{"formula": "triclinic Cs2Nb2TeSSe4", "sg": "P1, #1", "xc": "PET-MAD-S 1.6 (machine-learned potential)", "ΔHf [eV atom⁻¹]": -1.07}